Computed values

[HSE06] Cd4 S3 Se3 Sn2 (space group Cm, no. 8), at the lattice parameters of Pb4Sn2S3Se3 (remark: doubtful: the cells may differ in a second way, such as a distortion that only some of them made, so their differences needn't come from the stated change): calculated VBM–CBM gap = 1.1 eV